Calculated properties

We ran DFT-PBE on Co3NiSi8 (Cmmm) (+1% uniaxial strain along [100]) and found that its longest distance from Co to its first shell of neighbours is 2.335 Å and its mean transverse strain is -0.311 %.
We ran DFT-PBE on SrCo2O3 (Cmmm) (+1.6% biaxial strain in the (010) plane) and found that its longest distance from Co to its first shell of neighbours is 1.950 Å and its strain normal to the (010) plane is -0.983 %.